First-principles data

ωB97M-V/SMD//B3LYP-D4 gives the third activated complex formed as water breaks the Si–N bond of SiF3-NHSi(NH2)3 (a cluster mimicking silicon nitride) with the help of H3PO4 in an aqueous medium (3 further explicit waters, etchant at 1 mol/L, associative path; at this point: H transfer) a WBI of the Si–N bond to the leaving group of 0.59, a partial charge on the central Si from IAO population analysis of 1.99 e and a charge of the departing N atom in the intrinsic atomic orbital basis of -1.07 e.

ωB97M-V/SMD//B3LYP-D4 predicts that the second intermediate in the aqueous cleavage of the Si-N bond of Si(NH2)2-NH in the ring Si(NH2)2NH(SiH2NH)3 (a cluster model of silicon nitride) by water (helped by H3PO4) (3 further explicit waters, etchant at 1 mol/L, associative path; at this point: adduct) has a WBI of the Si–N bond to the leaving group of 0.73, a partial charge on the central Si from IAO population analysis of 1.74 e, a charge of the departing N atom in the intrinsic atomic orbital basis of -1.17 e and a bond order (Wiberg) of the new Si–O linkage of 0.66.

ωB97M-V/SMD//B3LYP-D4 gives the fifth intermediate in the aqueous cleavage of the Si-N bond of SiF3-N(SiH3)2 (a cluster model of silicon nitride) by H2O2 (keeping its O-O bond) (3 further explicit waters, etchant at 1 mol/L, associative path; at this point: adduct) a WBI of the Si–N bond to the leaving group of 0.44, a partial charge on the central Si from IAO population analysis of 1.92 e and a charge of the departing N atom in the intrinsic atomic orbital basis of -1.08 e.

ωB97M-V/SMD//B3LYP-D4 predicts that the second TS of Si-N bond breaking in the Si₃N₄ model cluster SiH(OH)2-NHSiH3 by HF together with HCl in aqueous solution (3 further explicit waters, etchant at 1 mol/L, its parts already together, associative path; at this point: Si-N breaks) has a WBI of the Si–N bond to the leaving group of 0.05, a partial charge on the central Si from IAO population analysis of 1.74 e and a charge of the departing N atom in the intrinsic atomic orbital basis of -1.03 e.

ωB97M-V/SMD//B3LYP-D4 predicts that the first intermediate in the aqueous cleavage of the Si-N bond of Si(OSiH3)2(NH2)-NHSiH3 (a cluster model of silicon oxynitride) by F⁻ with NH4⁺ (3 further explicit waters, etchant at 1 mol/L, its parts already together, associative path; at this point: adduct) has a WBI of the Si–N bond to the leaving group of 0.75, a partial charge on the central Si from IAO population analysis of 1.80 e, a charge of the departing N atom in the intrinsic atomic orbital basis of -1.18 e and a bond order (Wiberg) of the new Si–F linkage of 0.41.

ωB97M-V/SMD//B3LYP-D4 predicts that the second intermediate in the aqueous cleavage of the Si-N bond of SiF2-NH in the ring SiF2NH(SiH2NH)3 (a cluster model of silicon nitride) by HF with H3O⁺ (3 further explicit waters, etchant at 1 mol/L, its parts already together, associative path; at this point: adduct) has a WBI of the Si–N bond to the leaving group of 0.54, a partial charge on the central Si from IAO population analysis of 1.96 e and a charge of the departing N atom in the intrinsic atomic orbital basis of -0.97 e.

ωB97M-V/SMD//B3LYP-D4 gives the sixth transition state in the aqueous cleavage of the Si-N bond of SiF3-NHSiF3 (a cluster model of silicon nitride) by HF2⁻ (3 further explicit waters, etchant at 1 mol/L, associative path; at this point: Si-N breaks) a WBI of the Si–N bond to the leaving group of 0.08, a partial charge on the central Si from IAO population analysis of 2.02 e and a charge of the departing N atom in the intrinsic atomic orbital basis of -1.03 e.

ωB97M-V/SMD//B3LYP-D4 predicts that the first transition state for cleavage of the Si-N bond in the silicon nitride cluster model Si(NHSiH3)3-NH2 by aqueous NH2O⁻ (3 further explicit waters, etchant at 1 mol/L, associative path; at this point: Si-O forms and H transfer) has a WBI of the Si–N bond to the leaving group of 0.79, a partial charge on the central Si from IAO population analysis of 1.70 e, a charge of the departing N atom in the intrinsic atomic orbital basis of -0.99 e and a Si-O Wiberg bond order (forming bond) of 0.21.

ωB97M-V/SMD//B3LYP-D4 gives the fifth transition state in the aqueous cleavage of the Si-N bond of SiF3-NHSi(OH)3 (a cluster model of silicon nitride) by H3PO4 (3 further explicit waters, etchant at 1 mol/L, associative path; at this point: Si-N breaks) a WBI of the Si–N bond to the leaving group of 0.05, a partial charge on the central Si from IAO population analysis of 2.01 e and a charge of the departing N atom in the intrinsic atomic orbital basis of -1.05 e.

ωB97M-V/SMD//B3LYP-D4 predicts that the second intermediate formed during Si–N scission of Si(NHSiH3)2(NH2)-NHSiH3 (Si3N4 cluster model) by aqueous HF (3 further explicit waters, etchant at 1 mol/L, associative path; at this point: adduct) has a WBI of the Si–N bond to the leaving group of 0.80 and a charge of the departing N atom in the intrinsic atomic orbital basis of -1.17 e.

ωB97M-V/SMD//B3LYP-D4 predicts that the first intermediate in the aqueous cleavage of the Si-N bond of Si(OH)3-NHSi(CH3)3 (a cluster model of SiCN) by water (helped by H3PO4) (3 further explicit waters, etchant at 1 mol/L, associative path; at this point: adduct) has a WBI of the Si–N bond to the leaving group of 0.48, a partial charge on the central Si from IAO population analysis of 1.85 e and a charge of the departing N atom in the intrinsic atomic orbital basis of -0.92 e.

ωB97M-V/SMD//B3LYP-D4 predicts that the fourth transition state in the aqueous cleavage of the Si-N bond of SiF3-N(CH3)SiH3 (a cluster model of SiCN) by water (helped by H3PO4) (3 further explicit waters, etchant at 1 mol/L, associative path; at this point: Si-O breaks and H transfer) has a WBI of the Si–N bond to the leaving group of 0.46, a partial charge on the central Si from IAO population analysis of 1.97 e and a charge of the departing N atom in the intrinsic atomic orbital basis of -0.78 e.

ωB97M-V/SMD//B3LYP-D4 gives the first TS for cleaving the Si-N bond of a Si(NH2)(OH)2-NHSiH3 silicon nitride cluster with HF in the presence of H3PO4, in aqueous solution (3 further explicit waters, etchant at 1 mol/L, its parts already together, associative path; at this point: Si-O forms) a WBI of the Si–N bond to the leaving group of 0.80, a partial charge on the central Si from IAO population analysis of 1.87 e, a charge of the departing N atom in the intrinsic atomic orbital basis of -1.19 e and a Si-O Wiberg bond order (forming bond) of 0.07.

ωB97M-V/SMD//B3LYP-D4 predicts that the second intermediate in the aqueous cleavage of the Si-N bond of Si(NHSiH3)2(OH)-NHSiH3 (a cluster model of silicon nitride) by HF with HCl (3 further explicit waters, etchant at 1 mol/L, its parts already together, associative path; at this point: adduct) has a WBI of the Si–N bond to the leaving group of 0.42.

ωB97M-V/SMD//B3LYP-D4 predicts that the third intermediate in the aqueous cleavage of the Si-N bond of Si(OSi(OH)3)(OH)2-NHSiH3 (a cluster model of nitride with silica on it) by F⁻ with NH4⁺ (3 further explicit waters, etchant at 1 mol/L, its parts already together, associative path; at this point: adduct) has a WBI of the Si–N bond to the leaving group of 0.33, a partial charge on the central Si from IAO population analysis of 1.86 e, a charge of the departing N atom in the intrinsic atomic orbital basis of -0.94 e and a bond order (Wiberg) of the new Si–F linkage of 0.47.

ωB97M-V/SMD//B3LYP-D4 gives the second transition state in the aqueous cleavage of the Si-N bond of Si(OH)2F-NHSiH3 (a cluster model of silicon nitride) by HO2⁻ (keeping its O-O bond) (3 further explicit waters, etchant at 1 mol/L, associative path; at this point: H transfer) a WBI of the Si–N bond to the leaving group of 0.51, a partial charge on the central Si from IAO population analysis of 1.87 e and a charge of the departing N atom in the intrinsic atomic orbital basis of -1.08 e.

ωB97M-V/SMD//B3LYP-D4 gives the second intermediate in the aqueous cleavage of the Si-N bond of Si(OSiH3)2(NH2)-NHSiH3 (a cluster model of silicon oxynitride) by two HF (3 further explicit waters, etchant at 1 mol/L, its parts already together, associative path; at this point: adduct) a WBI of the Si–N bond to the leaving group of 0.56, a partial charge on the central Si from IAO population analysis of 1.87 e, a charge of the departing N atom in the intrinsic atomic orbital basis of -0.98 e and a bond order (Wiberg) of the new Si–F linkage of 0.48.

ωB97M-V/SMD//B3LYP-D4 predicts that the first transition state for cleavage of the Si-N bond in the silicon nitride cluster model Si(OH)3-NH2 by aqueous HF2⁻ (2 further explicit waters, etchant at 1 mol/L, associative path; at this point: Si-F forms) has a WBI of the Si–N bond to the leaving group of 0.49, a partial charge on the central Si from IAO population analysis of 1.90 e, a charge of the departing N atom in the intrinsic atomic orbital basis of -0.78 e and a Si-F Wiberg bond order (forming bond) of 0.15.

ωB97M-V/SMD//B3LYP-D4 predicts that the first TS of aqueous Si–N bond scission in the silicon nitride cluster model SiF3–NHSiF3 by the F⁻ anion (3 further explicit waters, etchant at 1 mol/L, associative path; at this point: Si-F forms) has a WBI of the Si–N bond to the leaving group of 0.79, a partial charge on the central Si from IAO population analysis of 2.09 e, a charge of the departing N atom in the intrinsic atomic orbital basis of -1.26 e and a Si-F Wiberg bond order (forming bond) of 0.05.

ωB97M-V/SMD//B3LYP-D4 gives transition state 1 of the aqueous reaction in which water, aided by H3PO4, splits the Si–N bond of the Si nitride model cluster Si(OH)3-NHSi(NH2)3 (3 further explicit waters, etchant at 1 mol/L, associative path; at this point: Si-O forms) a WBI of the Si–N bond to the leaving group of 0.72, a partial charge on the central Si from IAO population analysis of 1.85 e, a charge of the departing N atom in the intrinsic atomic orbital basis of -1.20 e and a Si-O Wiberg bond order (forming bond) of 0.21.

ωB97M-V/SMD//B3LYP-D4 predicts that the fifth transition state in the aqueous cleavage of the Si-N bond of Si(NH2)2(OH)-N(SiH3)2 (a cluster model of silicon nitride) by H3PO4 with H3O⁺ (3 further explicit waters, etchant at 1 mol/L, its parts already together, associative path; at this point: Si-N breaks) has a WBI of the Si–N bond to the leaving group of 0.10, a partial charge on the central Si from IAO population analysis of 1.82 e and a charge of the departing N atom in the intrinsic atomic orbital basis of -1.16 e.

ωB97M-V/SMD//B3LYP-D4 predicts that the first transition state in the aqueous cleavage of the Si-N bond of SiF3-NHBH2 (a cluster model of SiBN) by acid hydrolysis with H3O⁺ (3 further explicit waters, etchant at 1 mol/L, associative path; at this point: Si-O forms) has a WBI of the Si–N bond to the leaving group of 0.75, a partial charge on the central Si from IAO population analysis of 2.04 e, a charge of the departing N atom in the intrinsic atomic orbital basis of -0.98 e and a Si-O Wiberg bond order (forming bond) of 0.23.

ωB97M-V/SMD//B3LYP-D4 gives the fourth transition state in the aqueous cleavage of the Si-N bond of Si(CH3)(NH2)2-NHSiH3 (a cluster model of SiCN) by water (helped by NH3) (3 further explicit waters, etchant at 1 mol/L, associative path; at this point: H transfer) a WBI of the Si–N bond to the leaving group of 0.41, a partial charge on the central Si from IAO population analysis of 1.66 e and a charge of the departing N atom in the intrinsic atomic orbital basis of -0.95 e.

ωB97M-V/SMD//B3LYP-D4 predicts that the fifth intermediate in the aqueous cleavage of the Si-N bond of SiF2-NH in the ring SiF2NH(SiH2NH) (a cluster model of silicon nitride) by water (helped by H3PO4) (3 further explicit waters, etchant at 1 mol/L, associative path; at this point: adduct) has a WBI of the Si–N bond to the leaving group of 0.43, a partial charge on the central Si from IAO population analysis of 1.85 e and a charge of the departing N atom in the intrinsic atomic orbital basis of -0.94 e.